The recoil ejection of HCl from the surface of rearranged amorphous SiO2 with OH, then modified by adding 0.7 HCl per nm² (kick along the outward normal to the group HCl as a whole, which has no covalent bonds to the surface and whose Cl lies 0.22 Å below the highest atom, 1.45 nm² cell at 0 K, one trajectory after a recoil of 0.5007 eV) was studied in r2SCAN molecular dynamics (remark: a learned potential made the glass), where its net restoring force F acting on the recoiling HCl at 31.3 fs equals 0.10 eV/Å, its net restoring force F acting on the recoiling HCl at 64.3 fs equals 0.15 eV/Å, its net restoring force F acting on the recoiling HCl at 100.3 fs equals 0.19 eV/Å, its net restoring force F acting on the recoiling HCl at 142.3 fs equals 0.18 eV/Å and its net restoring force F acting on the recoiling HCl at 191.8 fs equals 0.13 eV/Å.